[PBE0-D3(BJ)//ωB97X-D3(BJ)] ligand-exchange pathway from SiH3N(CH3)2 + SiF4 to SiH2FN(CH3)2 + SiHF3 in the gas phase (remark: not checked against measurements): enthalpy change of the reaction at 298 K = -13.1 kJ/mol
[G0W0@ωB97X-D3(BJ)//ωB97X-D3(BJ)] gaseous HfH4, name: hafnium tetrahydride (remark: not checked against measurements): binding energy of the occupied level numbered 1 from the HOMO, degenerate sets counted once = 11.2 eV, binding energy of the occupied level numbered 2 from the HOMO, degenerate sets counted once = 12.7 eV
[PBEsol on HSE06 geometries] wurtzite AlN (P63mc), Be on Al's site next to Ti on Al's site, charge -1, spin 1/2, about Cs symmetry: spin population summed over all Al atoms = 0.10 electrons, spin population summed over all Be atoms = 0.00 electrons, spin population summed over all N atoms = 0.11 electrons, spin population summed over all Ti atoms = 0.79 electrons
[PBEsol on HSE06 geometries] HfO2 (Pca21), F on O's site next to Ti on Hf's site, charge -1, spin 1, on the O site with 3 Hf at a mean 2.10 Å, about C1 symmetry, nucleus: Hf with 7 O at 2.06 to 2.23 Å, 3.32 Å from the atom with the most spin (remark: the electron may be partly the host's own): Voronoi spin population of the atom = 0.025 electrons
[HSE] interstitial O near SiO2 on the (0001) and (000-1) faces of 4H-SiC, 7.2 Å into the 4H-SiC from interface 1, the Si face, (0001), of 4H-SiC against SiO2, bonded to 1 C + 2 Si at charge +2, bonded to 4 Si at charge -2, Fermi level at the VBM of 4H-SiC, against O2 molecules (remark: one site in one model; not checked against measurements): ΔHf (q = +2) = 0.97 eV, ΔHf (q = 0) = 1.04 eV, ΔHf (q = -1) = 5.18 eV, ΔHf (q = -2) = 6.09 eV
[r²SCAN] amorphous gallium-zinc oxide (1:5 Ga:Zn), O atom (bonded to 1 Ga and 3 Zn; 2.75 Å from the defect) at an O vacancy holding one H (charge -1; as H on metal; the missing O was bonded to 1 Ga and 3 Zn; nearest metals Ga at 1.7 Å, Zn at 1.8 Å, Zn at 2.3 Å, Zn at 2.6 Å and Zn at 3.1 Å) (remark: not checked against measurements; a learned potential made the glass; it may ionize in a larger cell; metals trap two of the electrons, and in HSE06 such forms are almost never as stable as charge +1; without the cell's charged background, about 0.2 eV higher per unit of positive charge; with the core hole its sign may differ): initial-state O 1s binding energy relative to the average for oxygen in the defect-free film = 0.15 eV, initial-state O 1s core-level shift (CLS) from the same atom's binding energy in the pristine structure = -0.19 eV
[RPBE//r2SCAN+rVV10] Si0.5Ge0.5(100)-(2×1) surface, each dimer atom capped by one Cl, etch step (*Ge)2(*GeCl)SiCl + Cl(g) → (*Ge)(*GeCl)SiCl2 + *Ge• (Cl• breaking the Si-Ge back bond, from the Si side), 1.22 nm² cell, Si site starting with one 2.04 Å bond to Cl and 2.38, 2.39 and 2.46 Å bonds to Ge (remark: not checked against measurements; one random arrangement of the alloy; without the halogen atom's spin-orbit coupling): adsorption energy E_ads prior to reaction, with negative values for exothermic adsorption = -0.13 eV
[GGA-PBEsol] TiN (Fm-3m), open step along [11-2] on the Ti-ended (111) surface, unreconstructed, one layer high, from the vicinal (243) surface with terraces 8.9 Å wide, second lowest-energy edge termination in PBEsol at midway chemical potentials, whose least coordinated atom is Ti with 2 neighbours, stoichiometric (remark: the same calculation in r2SCAN+rVV10 missed its lab check; the unreconstructed terrace may be unstable against steps): E_step per period along the step = 679 meV, formation energy per unit length of step edge = 131.7 meV/Å
[r2SCAN+rVV10] Re adatom on free-standing O-doped 1H-MoSe2 monolayer (one upper-face Se replaced by O), in its adsorbed configuration, reached from the upper face (remark: this method missed its lab check): out-of-plane position relative to the sheet centre plane = 1.99 Å
[HSE06 on r2SCAN geometries] amorphous In-Ga-Zn-O (In:Ga:Zn = 3:1:1), In atom (bonded to 6 O at 2.11 to 2.35 Å), no defects, quench #7 (remark: such values missed their lab check, which had only other elements; a learned potential made the glass): ¹¹⁵In quadrupole coupling C_Q (eQV_zz/h) = -141 MHz
[CCSD(T)//ωB97X-D3(BJ)] gas-phase ion-pair formation e⁻ + Co(CO)(NO)(CNMe) → Co(NO)(CNMe)⁻ + CO⁺ + e⁻, CNMe: methyl isocyanide (remark: not checked against measurements; some of this molecule's thresholds have a large triples correction): minimum energy thermochemically required for the reaction at 0 K = 14.64 eV
[r2SCAN+rVV10] H-covered Ge(111) with one adatom bound to each topmost Ge, etch step (*Ge)3GeH + F(g) → (*Ge)3Ge• + HF(g) (F• taking H), 1.25 nm² slab model (remark: this method missed its lab check on barriers; a lower path may exist; a state is metallic, and so sensitive to the k-mesh; no saddle was found; semilocal DFT tends to lower or remove radicals' barriers): overall activation barrier including desorption (largest uphill energy difference from any state to a later one) = 0.12 eV
[HSE06 + transition-state theory with a kT/h prefactor] a Ge dangling bond (backed by two Ge and one O) near the interface of Al2O3 on Ge(001), 0.3 Å into the Ge from interface 2, the lower (001) face of Ge against Al2O3, total charge 0, reaction: Ge-H → H in one of that atom's back bonds (remark: one path at one site in one model; the bonds that change differ from those named; the products have a lower arrangement; not checked against measurements): zero-point-corrected log10 of the reverse reaction rate in s⁻¹ at 125 °C = 8.9, zero-point-corrected log10 of the reverse reaction rate in s⁻¹ at 400 °C = 10.7
[r2SCAN+rVV10] α-Al2O3(0001) hydroxylated to 15.3 bridging OH/nm², reaction O-SiH(NMe2)2* + H2O → O-SiH(NMe2)(OH)* + HNMe2 (co-reactant's ligand exchange; following O-H* + SiH(NMe2)3 → O-SiH(NMe2)2* + HNMe2; the grafted Si is bonded to one O of the surface), lateral cell size 1.37 nm²: ε_HOMO of the starting slab relative to the vacuum level = -4.97 eV, E_LUMO − E_vac of the slab before reaction = -0.59 eV, outward dipole moment of the cell at the transition state relative to the unreacted surface = -0.33 e Å
[binary-encounter-Bethe (BEB) theory on G0W0 levels//ωB97X-D3(BJ)] gaseous LaCl2(SH), name: dichloro(sulfanyl)lanthanum (remark: not checked against measurements): total EI cross section (70 eV) = 17.0 Å², total EI cross section (100 eV) = 16.0 Å², total EI cross section (200 eV) = 12.0 Å², total EI cross section (500 eV) = 6.77 Å², total EI cross section (1000 eV) = 4.03 Å²
[PBEsol on r2SCAN+rVV10 geometries] Zr-site co-substituted SrZrO3 perovskite (1 Y + 1 Ta, 8-f.u. cell), most stable configuration found, fully relaxed, P-1 symmetry, pseudocubic a ≤ b ≤ c (remark: this method missed its lab check): a-axis high-frequency permittivity ε∞ = 4.60, b-axis optical permittivity = 4.62, high-frequency dielectric constant along c = 4.63
[LAK on r2SCAN geometries] amorphous In-Ga-Zn-O (In:Ga:Zn = 2:3:1), O atom (bonded to 2 In, 1 Ga and 1 Zn; 3.61 Å from the defect) at an O vacancy with one H 4.2 Å away (charge -1; as H on metal; the missing O was bonded to 2 In and 2 Ga; the metals nearest to the vacant site are In at 1.6 Å, Zn at 1.8 Å, Ga at 1.9 Å, Ga at 3.1 Å and Ga at 3.6 Å) (remark: such values missed their lab check; a learned potential made the glass; it may ionize in a larger cell; metals trap two of the electrons, and in HSE06 such forms are almost never as stable as charge +1): nuclear quadrupole coupling constant C_Q of ¹⁷O = -3.18 MHz
[RPBE//r2SCAN+rVV10] hydroxylated monoclinic ZrO2 (001) surface with 7.5 bridging OH/nm², after uptake of 0.9 HCl/nm², reaction HCl(g) → HCl(surface, split or whole), A = 1.07 nm² per surface cell (remark: not checked against measurements): avg. reaction energy, zero to current coverage = -0.65 eV
[harmonic transition-state theory on optB88-vdW//rev-vdW-DF2] reaction Ti(cyclo[CCHCHCHCH])(CH3)2(Cp)* → Ti(CH3)2(Cp)* + cyclo[CCHCHCHCH]* on Si/Ti-terminated C54-TiSi2(131) (axes a < b < c) (remark: the same calculation in rev-vdW-DF2 missed its lab check on barriers; an adsorbate's ring lies on the surface, and has nearly left its metal): log10 of the rate constant of the forward reaction in s⁻¹ at 200 °C = 4.3, log10 of the rate constant of the forward reaction in s⁻¹ at 300 °C = 6.0, log10 of the rate constant of the forward reaction in s⁻¹ at 400 °C = 7.1
[collision-limit rate theory on PW6B95-D3(BJ)//ωB97X-D3(BJ)] gas-phase ligand exchange Co(acac)2 + CH3OH → Co(CH3O)(acac) + acacH, Hacac: acetylacetone (enol), acac: acetylacetonate (remark: the same calculation in ωB97M-V missed its lab check on rates; no saddle was found, and the real rate may be far lower): common logarithm of an upper bound on the second-order rate coefficient in cm³ molecule⁻¹ s⁻¹ at 100 °C in the infinite-pressure limit = -24.1, common logarithm of an upper bound on the second-order rate coefficient in cm³ molecule⁻¹ s⁻¹ at 200 °C in the infinite-pressure limit = -20.5, common logarithm of an upper bound on the second-order rate coefficient in cm³ molecule⁻¹ s⁻¹ at 300 °C in the infinite-pressure limit = -18.2, common logarithm of an upper bound on the second-order rate coefficient in cm³ molecule⁻¹ s⁻¹ at 400 °C in the infinite-pressure limit = -16.5
[r²SCAN] α-quartz GeO2, O vacancy, spin magnetic moments of 0 and 1 μB in charge states +2 and +1, respectively (remark: one charge is never the lowest (negative U); such values missed their lab check): ΔE_rel at q = +2, initial geometry q = +1 = 2.06 eV
[r2SCAN on r2SCAN+rVV10 geometries] β-Si3N4(0001) termination carrying 6.0 NH2 + 6.0 NH per nm², C atom (in a molecule with no bond to the surface; bonded to 2 H, N and C; C-N 1.46 Å, C-C 1.52 Å) of intact adsorbed Ta(NtBu)(NEt2)3, surface concentration Γ = 0.67 nm⁻²: Bader charge on C in the ground state = 0.36 e, atoms-in-molecules (AIM) charge on C with the core vacancy present and its charge counted = -0.73 e, extra electrons in the adsorbate's Bader volumes with the core hole relative to the ground state (overestimate of charge transfer) = 0.06
[HSE06 on r2SCAN geometries] amorphous In-Ga oxide (In:Ga = 3:1), O atom (bonded to 3 In; 2.49 Å from the defect) at an O vacancy holding two H (charge 0; as two H on metals; the missing O was bonded to 3 In and 1 Ga; nearest metals Ga at 2.1 Å, In at 2.2 Å, In at 2.2 Å, In at 2.3 Å and In at 3.6 Å) (remark: such values missed their lab check; a learned potential made the glass): nuclear quadrupole coupling constant C_Q of ¹⁷O = 4.83 MHz
[ωB97X-D3(BJ)] gas-phase reaction of RhCl(CO) with SiHCl3 giving the oxidative-addition product RhH(SiCl3)Cl(CO): relative entropy of the step-2-of-2 transition state with respect to the separated reactants at 298 K and 1 bar, triplet pathway = -144.3 J/(mol K), zero-point energy correction to the transition-state enthalpy of step 2 of 2 relative to separated reactants, triplet pathway = -7.1 kJ/mol
[HSE] O vacancy in the near-interface region of SiO2 on strained Si0.5Ge0.5(001) (matched to Si), 0.9 Å into the Si0.5Ge0.5 from interface 1, total charge 0, reaction: Si-Si + H2O → Si-OH + H-Si (remark: one path at one site in one model; the bonds that change differ from those named; the reactants have a lower arrangement; not checked against measurements): forward barrier height = 0.30 eV, ΔE = E_final − E_initial = -1.14 eV
[r2SCAN on HSE06 geometries] ordered Hf0.5Zr0.5O2 (Pc), complex formed by Al on the Zr site and Si on the Hf site, polar orthorhombic phase, alternating Hf/Zr (001) layers, charge state 0, S = 1/2, approximately C1 symmetry (remark: a lower, rearranged state exists): spin population summed over all Al atoms = 0.00 electrons, spin population summed over all Hf atoms = -0.01 electrons, spin population summed over all O atoms = 1.03 electrons, spin population summed over all Si atoms = -0.01 electrons, spin population summed over all Zr atoms = -0.01 electrons
[r2SCAN ΔSCF on HSE06 geometries] amorphous SiO2 on amorphous InGaZnO4, Ga atom (bonded to 3 O at 1.86 to 1.91 Å and 1 N at 1.87 Å; bonded to the added N; 2.6 Å into the amorphous InGaZnO4 from the interface) at an O vacancy with added N (charge -1; 1.3 Å into the amorphous InGaZnO4 from the interface) in a stack (remark: atoms' shifts narrowly missed their lab check; one small model of the interface): Ga 2p core-level shift relative to the same atom in the defect-free structure = -0.61 eV
[GGA-PBEsol] Mg at the coincidence interface of Mo(110) with N-terminated wurtzite AlN(000-1), one solute atom per 0.84 nm², matched at 6:5 surface cells, rotated by 19.5°, AlN strained by 1.4% and -0.6% (remark: the same calculation in r2SCAN missed its lab check; an idealized interface, with no sites tried inside the AlN): ΔW_sep per solute atom (Rice-Wang), solute on the Mo fracture surface, negative for embrittlement = -0.25 eV
[PBEsol ΔSCF on r2SCAN+rVV10 geometries] silanol-terminated SiO2 (α-cristobalite, (101) face) with 4.9 single ≡Si–OH sites per nm², C atom (bonded to 3 H and C; one of 9 alike) of intact adsorbed Al(tBu)3, surface concentration Γ = 0.61 nm⁻² (remark: its lab check passed, but had no case like this): C 1s binding energy (referenced to the vacuum level of the adsorbate-free surface, calibrated to one measured line) = 289.25 eV
[r2SCAN+rVV10] Si36F8O68 model of FSG (SiOF) containing 7 atom % F, reaction Si-O + H2S → Si-SH + H-O of one molecule with one Si-O bond, one representative site, d(Si–O) = 1.61 Å, ∠Si–O–Si = 168°, attacked Si bound to 4 O, leaving O to 2 Si (remark: this method missed its lab check on reaction energies; the glass is a bond-switching model): energy of the product minus that of the free molecule plus the empty glass = 1.00 eV
[r²SCAN] GaN, complex formed by B on the Ga site and a N self-interstitial, charge +2, Cs symmetry, local vibrational mode: the 8th highest of 11, mostly of atoms other than the defect's N and B, in a phonon gap: mode KE fraction on an N neighbour at 1.40 Å from the defect N (higher value of 2 such neighbours) = 0.34, mode localization by kinetic energy fraction on the more weakly participating of 2 N neighbors 1.40 Å from the defect's N = 0.34, normalized kinetic energy distribution (KED) weight in the mode for a neighboring N atom 1.46 Å away from the defect's B = 0.08, fraction of the mode's kinetic energy localized on the defect's N atom = 0.08
[GGA-PBEsol] Pca2₁ HfO2 with 6.25% Sr on cation sites, compensated by vacancies on 3.12% of O sites, (111) thin film, in-plane biaxial strain 0%, one Hf30Sr2O62 quasirandom supercell, homogeneous ferroelectric switching along the polar/spacer layer-exchange path (remark: the same calculation in r2SCAN+rVV10 missed its lab check; real films switch at far lower fields): intrinsic coercive field from the maximum slope of the switching path, forward = 7.3 MV/cm, intrinsic coercive field from max. dE/dP along the path, backward switching = 3.5 MV/cm